First-principles data

Task: estimate the ωB97M-V//ωB97X-D3(BJ) result for the gas-phase dissociative ionization e⁻ + Zr(NHMe)(OMe)3 → Zr(OMe)3⁺ + NHMe + 2 e⁻ (remark: not checked against measurements).
Answer: thermochemical threshold energy at 0 K 9.73 eV

Q: What does ωB97M-V//PBE0-D3(BJ) give for the gas-phase reaction Al(EtCp) → AlH + cyclo[C(CHCH3)CHCHCHCH] (remark: this method missed its lab check on main-group barriers; the saddle lies below the separated products)?
A: The activation enthalpy at 298 K (one step) is 231.7 kJ/mol.

Q: What does rev-vdW-DF2 give for the Mo(PF₃)₆/NH₃ process for Mo, Mo(PF₃)₆(g) + 12 NH₃(g) → Mo(s) + 6 N₂(g) + 6 PH₃(g) + 18 HF(g) (remark: this method missed its lab check, putting depositions too far uphill)?
A: The electronic reaction energy is 21.57 eV, the reaction free energy with each gas at 1 bar (200 °C) is 6.99 eV, the reaction free energy with each gas at 1 bar (300 °C) is 4.48 eV and the reaction free energy with each gas at 1 bar (400 °C) is 1.96 eV.

Q: What does r²SCAN give for Ta at the (21-31) twin boundary in hcp Ru (substituting for Ru 2.2 Å from the boundary plane, one solute atom per 0.93 nm²) (remark: this method missed its lab check)?
A: The segregation energy from a substitutional site in bulk Ru (negative if bound) is -0.41 eV.

Task: estimate the r²SCAN result for oxygen vacancy near the a-Al₂O₃/a-InGaZnO₄ interface (a-InGaZnO₄ side, 2.5 Å from interface 2, local coordination 1 Ga + 2 In + 1 Zn) (remark: one site in one model; the glass itself may hold the carrier; a nearby site is lower; a lower state of another sort isn't counted; not converged with the cell's size; a lower structure may be missing; the same calculation in HSE06 missed its lab check).
Answer: transition level above valence band of amorphous InGaZnO4 (+2/0) 1.40 eV

Task: estimate the ωB97X-D3(BJ) result for an intermediate in the gas-phase exchange of ligands between MoO₂F₂ and AlI₃ to give MoO₂FI and AlFI₂ (singlet, with both the reactant and the product bonds).
Answer: Mo-F distance (bond that the reaction breaks) 2.24 Å, Mo-F Mayer bond order (bond that the reaction breaks) 0.24, Al-I distance (bond that the reaction breaks) 2.64 Å, Al-I Mayer bond order (bond that the reaction breaks) 0.55, Mo-I distance (bond that the reaction forms) 2.72 Å and Mo-I Mayer bond order (bond that the reaction forms) 0.84

Task: estimate the r2SCAN-D4//ωB97X-D3(BJ) result for the gas-phase ion-pair formation e⁻ + C3F8 → n-C3F7⁺ + F⁻ + e⁻ (parent molecule: octafluoropropane) (remark: not checked against measurements).
Answer: thermochemical threshold energy at 0 K 11.05 eV

Q: What does ωB97M-V//ωB97X-D3(BJ) give for the gas-phase dissociative electron attachment e⁻ + CF3OCHF2 → CHF2OCF2 + F⁻ (parent molecule: difluoromethyl trifluoromethyl ether) (remark: not checked against measurements)?
A: The thermochemical threshold energy at 0 K is 2.15 eV.

Task: estimate the HSE06-D3(BJ)//r2SCAN+rVV10 result for the reaction Si-H* + SnCl4 → Si-Cl* + SnHCl3 on Si(100)-(2×1), with one H on each dimer atom (1.18 nm² cell) (remark: not checked against measurements).
Answer: reaction energy (from the separated reactants to the adsorbed products) -0.70 eV, reaction energy (from the separated reactants to the separated products) -0.26 eV and desorption energy of the gaseous product 0.43 eV

Task: estimate the rev-vdW-DF2 result for the band of the scissor of NH2 bonded to Si (3 modes per cell) at the reacting site before the step N-H* + Si(nPr)Cl3 → N-Si(nPr)Cl2* + HCl on β-Si₃N₄(0001) surface terminated with 6.0 NH₂ and 6.0 NH per nm² (computational cell 1.5 nm² in area) (remark: not checked against measurements).
Answer: infrared intensity (per cell, field normal to the surface) 83 km/mol

Q: What does PBE0-D4//rev-vdW-DF2 give for the sublimation Al2(C7H8NO)2(Me)4(s) → Al2(C7H8NO)2(Me)4(g) (C7H8NO has SMILES CC([O-])c1ccccn1) (molecular crystal, space group P2/c, Z = 2 in the primitive cell, hypothetical structure based on the Ga analogue) (remark: the same calculation in rev-vdW-DF2 missed its lab check on differences between like compounds)?
A: The static sublimation energy (no vibrations) is 145.8 kJ/mol, the sublimation enthalpy at 298 K (estimated as the static energy minus 2RT) is 140.8 kJ/mol and the D4 dispersion part of the static sublimation energy is 151.5 kJ/mol.

Task: estimate the rev-vdW-DF2 result for CH₃CH₂CH₂C adsorbate on RuAl(100), Al-terminated.
Answer: net Bader charge on the adsorbate -1.76 e, work function change on adsorption (one adsorbate per 1.07 nm²) 0.14 eV and highest harmonic wavenumber of the adsorbate 3008 cm-1

Task: estimate the ωB97M-V/SMD//B3LYP-D4 result for the first transition state in the aqueous cleavage of the Si-C bond of Si(OH)3-CH2SiH3 (a cluster model of SiC or SiCO) by HF (4 further explicit waters, etchant at 1 mol/L, dissociative path; at this point: Si-C breaks and 2 H transfers).
Answer: Si-C Wiberg bond order (bond to the leaving group) 0.50, intrinsic atomic orbital charge on the central Si 1.92 e and intrinsic atomic orbital charge on the leaving C -1.12 e

Task: estimate the r2SCAN+rVV10 result for a Si atom (in Cl3Si; bonded to 3 Cl, and to O of the surface) of reacted SiCl4 (split into Cl3Si (on O) and Cl (on Ga)) on a-InGaZnO₄ with OH coverage of 6.9 nm⁻² (adsorption density 0.86 nm⁻²) (remark: one small patch, and a learned potential made the glass; the surface is metastable, as it has a lower form; other products may be lower).
Answer: shortest bond length Si-Cl 2.03 Å, longest bond length Si-Cl 2.06 Å, bond length Si-O (to the surface) 1.58 Å and height above the adsorbate-free surface's top heavy atom 0.6 Å

Q: What does HSE06 on r2SCAN geometries give for an In atom (neighbours O at 2.04, 2.11, 2.15, 2.18 and 2.22 Å; nearest metal Ga at 2.94 Å; 4.61 Å from the defect) at an O vacancy (charge +1; the missing O was bonded to 1 In and 2 Ga; nearest metals Ga at 1.7 Å, In at 2.2 Å, Ga at 2.7 Å, In at 3.4 Å and Ga at 3.4 Å) in a-InGaZnO (In:Ga:Zn = 1:4:1) (remark: not checked against measurements; a learned potential made the glass; this method's Ga and In couplings were 30 to 70% too small in two measured radicals; the isotropic part lacks core polarization; this form is never the stable one in HSE06)?
A: The isotropic ¹¹⁵In hyperfine coupling is 219 MHz, the principal ¹¹⁵In hyperfine value (smallest in size) is 212 MHz, the principal ¹¹⁵In hyperfine value (middle in size) is 213 MHz and the principal ¹¹⁵In hyperfine value (largest in size) is 233 MHz.

Task: estimate the one-shot HSE06 on r2SCAN+rVV10 orbitals and geometries result for a free-standing (111) film of 2 cation layers cut from monoclinic (P21/c) ZrO2 (bare) (remark: this method missed its lab check; the k-mesh can miss a band edge).
Answer: ionisation energy (from the bulk band edge, mean of both faces) 7.94 eV

Q: What does PBE0-D3(BJ) give for gaseous [AlCl2(NMe2)]2?
A: The dipole moment is 1.30 D, the HOMO energy is -8.56 eV, the calculated HOMO-LUMO gap is 7.99 eV, the zero-point energy is 462.3 kJ/mol, the standard entropy at 298 K is 542 J/(mol K) and the harmonic wavenumber of the strongest infrared band is 597 cm-1.

Q: What does HSE give for O interstitial in a TiN(001)/amorphous Al₂O₃/TiN(001) stack with 5.2 additional O per nm² (distance to the outermost electrode plane 1.7 Å, interface 1, sheet density 8.6×10¹³ cm⁻²) (remark: one site in one model; the defect moves or rebonds away from this site; includes another atom's leaving its site)?
A: The number of Bader electrons that the electrode gains from the defect is -1.55 and the Bader charge of the O atom is -1.32 e.

Task: estimate the a mean-field microkinetic model on rev-vdW-DF2 (worse than guessing on published processes) result for thermal ALD of CoSi2 on Si-terminated CoSi2(111) from CoCp(CO)2, then Si3H8 (doses: 10 Pa for 2 s then 100 Pa for 10 s, with 5 s purges) (remark: this model missed its lab check; growth from the precursor alone may be false; the model has no sink for the precursor's carbon, so any that stays limits growth; no growth of CoSi2, with solid C favoured; that may be false, as this functional puts deposition too far uphill).
Answer: net Co growth per cycle (100 °C) 0.00 atoms/nm², net Si growth per cycle (100 °C) 0.00 atoms/nm², net Co growth per cycle (200 °C) 0.00 atoms/nm², net Si growth per cycle (200 °C) 0.00 atoms/nm², net Co growth per cycle (300 °C) 0.00 atoms/nm² and net Si growth per cycle (300 °C) 0.00 atoms/nm²

Task: estimate the r2SCAN+rVV10 result for Zr(NEtMe)4 adsorbed on a free monolayer of WSe2 (coverage 0.66 per nm², intact).
Answer: shortest nonbonded distance from adsorbate H to surface Se 2.86 Å, largest change in Zr-N bond length on adsorption 0.023 Å and largest change in C-H bond length on adsorption -0.010 Å

Q: What does GGA-PBEsol give for interstitial N at the 1/2⟨110⟩ edge dislocation in Rh (Fm-3m) (Burgers vector 1/2⟨110⟩, line along ⟨112⟩, glide plane (111), one defect per 9.3 Å of line) (remark: the same calculation in r2SCAN missed its lab check in other metals)?
A: The binding energy to the dislocation (positive if they attract) is 1.10 eV.

Q: What does transition-state theory on HSE06-D3(BJ)//r2SCAN+rVV10 give for the reaction MoCl5 → MoCl4* + Cl* at a full inhibitor layer of (dimethylamino)trimethylsilane (bound by SiMe3(NMe2) + H* → SiC3H9* + C2H7N; 3.4 per nm²), less one molecule per cell, on amorphous TiO₂ with 4.1×10¹⁴ OH/cm² (at a gas pressure of 10 Pa, in a 1.46 nm² simulation cell) (remark: not checked against measurements; from a constrained structure, not a true saddle; one patch of a glass that a learned potential made; with estimated vibrations)?
A: The log10 of the rate constant of the reaction from the adsorbed state in s⁻¹ (400 °C) is 11.0.

Task: estimate the transition-state theory on optB88-vdW//r2SCAN+rVV10 result for the reaction O-H* + HfCp2Me2 → O-Hf(C5H5)Me2* + CpH (HfCp2Me2 = bis(cyclopentadienyl)dimethylhafnium) at a full inhibitor layer of trimethoxy(propyl)silane (bound by Si(nPr)(OMe)3 + H* → SiC5H13O2* + CH4O; 2.5 per nm²) on amorphous HfO₂ with 6.7×10¹⁴ OH/cm² (at a gas pressure of 10 Pa, in a 1.19 nm² simulation cell) (remark: not checked against measurements; from a constrained structure, not a true saddle; one patch of a glass that a learned potential made; other bonds change too; the final products' energy is unknown; with estimated vibrations).
Answer: log10 of the net rate per site in s⁻¹, ignoring competing reactions (150 °C) -39.9, log10 of the net rate per site in s⁻¹, ignoring competing reactions (250 °C) -32.8 and log10 of the net rate per site in s⁻¹, ignoring competing reactions (350 °C) -28.0

Q: What does PBEsol + a Boltzmann size-effect model give for intermetallic NbAu₂ (#191) ((101̄1) surface orientation, [1̄21̄0] transport direction, no grain boundaries, purely diffuse surface scattering) (remark: not checked against measurements; its bulk resistivity comes from a calculation that missed its lab check; the phonons aren't converged; the lattice has imaginary phonons at 295 K in one or more functionals)?
A: The square-wire resistivity at 295 K (5 nm wide) is 74.6 μΩ cm, the square-wire resistivity at 295 K (10 nm wide) is 50.0 μΩ cm and the square-wire resistivity at 295 K (20 nm wide) is 37.1 μΩ cm.

Q: What does HSE06 (partly with r2SCAN force constants) + T-matrix and Boltzmann transport give for Li incorporated on the Ga sublattice (LiGa) in gallium nitride GaN (q = -2, defect density 1×10²⁰ cm⁻³, without phonon-carrier scattering) (remark: the same calculation in r2SCAN missed its lab check on dopants that give free carriers)?
A: The mean phonon-defect scattering rate from the mass change alone (1 THz) is 0.033 ns⁻¹, the mean phonon-defect scattering rate from the mass change alone (1.5 THz) is 0.16 ns⁻¹, the mean phonon-defect scattering rate from the mass change alone (2 THz) is 0.49 ns⁻¹, the mean phonon-defect scattering rate from the mass change alone (3 THz) is 2.2 ns⁻¹, the mean phonon-defect scattering rate from the mass change alone (4 THz) is 6.6 ns⁻¹ and the mean phonon-defect scattering rate from the mass change alone (6 THz) is 42 ns⁻¹.

Task: estimate the ωB97M-V/C-PCM//B3LYP-D4 result for the aqueous cleavage of the Ga-P bond of GaCl2(H2O)-PH2 (a cluster model of GaP) by OH⁻ (3 further explicit waters, etchant at 1 mol/L, an alternative to the lowest path found, hydrolysis) (remark: this method missed its lab check; the metal has fewer neighbors than in many solids, so may react far more easily than its film; the metal may hold too few waters; ωB97M-V's barriers on metals are below measured ones).
Answer: Gibbs energy barrier at 25 °C (largest rise from the reactants or any minimum reached first) 115.9 kJ/mol

Task: estimate the RPBE result for the jump of one host Rh atom into a neighboring Rh vacancy in Rh2Si (Pnma) (2.8 Å jump with fractional vector -0.37, 0, 0.27, from the 4c Rh site whose nearest neighbor is Si at 2.47 Å to the 4c Rh site whose nearest neighbor is Si at 2.39 Å) (remark: not checked against measurements).
Answer: energy barrier 1.20 eV and energy barrier of the reverse jump 1.22 eV

Task: estimate the DD-PBE0 + transition-state theory with r2SCAN prefactors result for an O vacancy holding two H in amorphous In-Ga-Zn oxide (In:Ga:Zn = 1:1:2) (mean of the values at the individual sites) (remark: a learned potential made the glass; not checked against measurements; in r2SCAN it would probably ionise first at some sites).
Answer: log10 of the lowest-barrier hop's rate per second (charge 0, H moves among the metals, at 100 °C) 1.0, log10 of the lowest-barrier hop's rate per second (charge 0, H moves among the metals, at 250 °C) 4.5 and log10 of the lowest-barrier hop's rate per second (charge 0, H moves among the metals, at 400 °C) 6.5

Q: What does ωB97X-D3(BJ) give for gaseous ZnMe(OtBu)⁻ (doublet, anion of: (tert-butoxo)(methyl)zinc) (remark: the ion is at best metastable)?
A: The Hirshfeld charge on the Zn atom is -0.01 e, the Hirshfeld charge on the methyl ligand is -0.41 e, the Hirshfeld charge on the tert-butoxo ligand is -0.57 e, the Hirshfeld spin population on the Zn atom is 0.78, the Hirshfeld spin population on the methyl ligand is 0.16 and the Hirshfeld spin population on the tert-butoxo ligand is 0.06.

Q: What does r²SCAN give for the coherent twin interface on the (112) plane in W (#229) (2% in-plane biaxial tension (strain)) (remark: not checked against measurements)?
A: The fault energy is 864 mJ/m².

Task: estimate the GGA-PBEsol result for the band of the bend of SiH bonded to Cl and two O (2 modes per cell) at the reacting site after the step O-SiHCl2* + H2O → O-SiHCl(OH)* + HCl (earlier: SiHCl3 binds at O-H and loses Cl as HCl) on a-SiO₂ surface at a coverage of 4.1 OH/nm² (computational cell 1.5 nm² in area) (remark: not checked against measurements; one small patch, and a learned potential made the glass; the product may have lower forms).
Answer: infrared intensity (per cell, field normal to the surface) 5.0 km/mol

Task: estimate the PBE0-D3(BJ)//ωB97X-D3(BJ) result for the gas-phase dissociative electron attachment e⁻ + TiCpH → TiCp + H⁻ (remark: not checked against measurements; a ground state's spin is unsure).
Answer: thermochemical threshold energy at 0 K 2.45 eV